DFT results

Calculations on Ni1 Ti2 V3 in R-3m with DFT (PBEsol) yield a density of states within about 0.2 eV of the Fermi level of 0.935 states/eV per atom.
With DFT (LDA), we obtain for Hf3SnH in Pm-3m a density of states within about 0.2 eV of the Fermi level of 0.938 states/eV per atom.
With r²SCAN+SOC, we obtain for Mo3 Ta1 Ti2 in Cmmm ([100] axis strained uniaxially by +2%) a density of states within about 0.2 eV of the Fermi level of 1.397 states/eV per atom, an energy relative to the unstrained cell of 1.066 meV/atom and a uniaxial stress, positive in tension of 1.309 GPa.
Calculations on Ag1 Ti1 Zr1 in I4mm with r²SCAN+D3(BJ) yield a density of states within about 0.2 eV of the Fermi level of 0.605 states/eV per atom and a mean Fermi velocity of 3.540 10⁵ m/s.
With DFT (r2SCAN), we obtain for Hg5 Ir2 in C2/m a density of states within about 0.2 eV of the Fermi level of 0.551 states/eV per atom.
With DFT (r2SCAN), we obtain for C5 Nb1 Si4 in Imm2 a density of states within about 0.2 eV of the Fermi level of 0.212 states/eV per atom, a shear modulus (Hill average) of 133.2 GPa, a Young's modulus (Hill average) of 331.3 GPa, a Poisson's ratio (Hill average) of 0.243, a longitudinal speed of sound in a polycrystal of 9.924 km/s and a transverse speed of sound in a polycrystal of 5.780 km/s.
With DFT (r2SCAN), we obtain for Co1 V5 in Cmmm a density of states within about 0.2 eV of the Fermi level of 0.949 states/eV per atom.
With r²SCAN+rVV10, we obtain for Al2 In6 O1 in Fm-3m (with the lattice vectors of Sc6Al2O) (remark: doubtful) a density of states within about 0.2 eV of the Fermi level of 0.380 states/eV per atom.
Calculations on Cu2 In4 Ni1 in R-3m ((0001)-plane biaxial strain: +2%) with AM05 yield a density of states within about 0.2 eV of the Fermi level of 0.434 states/eV per atom and a mean in-plane stress, positive in tension of 1.871 GPa.
Calculations on Ca1 Pt2 Ti1 Zr1 in I-4m2 with SCAN+rVV10 yield a density of states within about 0.2 eV of the Fermi level of 0.499 states/eV per atom.
With DFT (r2SCAN), we obtain for Mo3Ge in P4/mmm a density of states within about 0.2 eV of the Fermi level of 0.923 states/eV per atom, a mean Fermi velocity of 4.198 10⁵ m/s, a Drude plasma energy (mean over directions) of 6.172 eV, a Drude plasma energy (in the basal plane) of 6.104 eV, a Drude plasma energy (along c) of 6.306 eV and a resistivity times mean free path, ρλ (mean over directions) of 6.815 10⁻¹⁶ Ω m².
Calculations on Rh3 Sc1 in P63/mmc with OFR2 yield a density of states within about 0.2 eV of the Fermi level of 0.753 states/eV per atom.